PBEsol predicts that Cl substituting for Sc at the Σ11 (113)[1-10] symmetric tilt grain boundary in L12 Al3Sc (areal solute density 0.9 atoms/nm²) (remark: not checked against measurements) has an E_seg (best site, relative to the matching site in bulk Al3Sc, negative if bound) of -1.45 eV.